Simulation summary

tetragonal LuMg2O6Ta (space group P4/mmm)
functional: SevenNet-l3i5 (machine-learned potential)
lowest zone-centre optic mode frequency (negative when imaginary): -292.0 cm⁻¹